Calculated properties

According to PBEsol, trigonal MoSnSi in P3212, no. 153 has a computed E_LUMO − E_HOMO of 0.155 eV.
At the PBEsol level, the (1 0 0) surface of monoclinic Pb6S5Se in C2/m, no. 12 (film thickness 18.9 Å) shows an E_vac − E_F of 4.21 eV.
According to AM05, cubic Zn4Se3O in P-43m, no. 215 has a ΔH_mix relative to ZnSe (F-43m) and ZnO (F-43m) of 105.2 meV atom⁻¹.
According to PBE, the (1 1 0) surface of monoclinic IrTe2 in C2/m, no. 12 (film thickness 9.3 Å) has a surface energy per unit area of 0.92 J/m2.
At the PBEsol level, the (1 0 0) surface of tetragonal Sr2ZrTiO6 in I4/m, no. 87 (film thickness 11.2 Å) shows an average nearest-neighbor distance of 2.042 Å, a film thickness measured between the outermost atomic centers of 10.39 Å and a shortest interatomic distance of 1.763 Å.
At the PBEsol level, the (0 0 1) surface of cubic Mg3Ru2 in P4132, no. 213 (film thickness 6.9 Å) shows a surface energy per unit area of 1.55 J/m2.
At the HSEsol level, the (1 0 0) surface of cassiterite (SnO2) (film thickness 11.9 Å) shows a CBM depth below vacuum of 6.36 eV. In the lab, SnO2 (P42/mnm) shows an electron affinity of 4.8 eV.
At the RPBE level, monoclinic TiRu2IrO8 in P2/m, no. 10 (remark: doubtful: it includes the strain energy of another functional's geometry) shows an enthalpy of formation of -1.27 eV per atom.
According to r²SCAN, a (10-10) slab of PdTe2 (film thickness ~10 Å) has an E_vac − E_F of 4.91 eV.
According to rev-vdW-DF2, a sheet of Bi3SbTe6 in Pm (1 layer) has an average electron effective mass of 0.09 mₑ.
According to PBEsol, the (11-20) surface of WC-type TaC (film thickness 10.6 Å) has an E_vac − E_F of 4.12 eV. Experimentally, TaC (Fm-3m) has a work function of 3.8 eV.
According to PBE+D3(BJ), hexagonal ZrMoS4 in P-6m2, no. 187 has an enthalpy of formation of -1.15 eV per atom.
At the PBE level, Sn substituting for Sb in YPtSb in F-43m (1 in 8) shows a computed E_LUMO − E_HOMO of 0.000 eV.
According to r²SCAN, MgCdF4 in P4/mmm has a computed E_g of 4.60 eV.
At the PBE level, Cu at the Zn position (next to 4 S) in trigonal Cd3Zn3S4Se2 in P3m1, no. 156 (1/9 substitution) shows a lattice parameter a of 4.068 Å, a cell length c of 20.17 Å, a mean distance between the dopant and its 4 nearest neighbours of 2.384 Å and a lattice volume change on a per-atom basis of -0.711 %.
According to LDA, B at the Ga position in hexagonal GaN (1/18 substitution) (remark: doubtful: it includes the strain energy of another functional's geometry) has a substitution energy of 0.11 eV.